{"compound": "corundum (Al2O3)", "system": "Hf-Cl pair (Hf_Al–Cl_O), charge +1, spin 1/2, about C1 symmetry, nucleus: Al with 6 O at 1.84 to 2.00 Å, 3.48 Å from the atom with the most spin", "method": "DD-PBE0 on HSE06 geometries", "quadrupole coupling eQVzz/h of ²⁷Al [MHz]": -4.73, "net spin on the atom (in its Voronoi cell) [electrons]": 0.005}
{"compound": "wurtzite AlN", "space_group": "P63mc", "system": "B on Al's site next to B on Al's site, charge -1, spin 1/2, about C1 symmetry, nucleus: Al with 4 N at 1.88 to 2.01 Å, 3.18 Å from the atom with the most spin", "method": "r2SCAN on HSE06 geometries", "remark": "this charge is never the stable one", "quadrupole coupling eQVzz/h of ²⁷Al [MHz]": 7.96, "net spin on the atom (in its Voronoi cell) [electrons]": 0.022}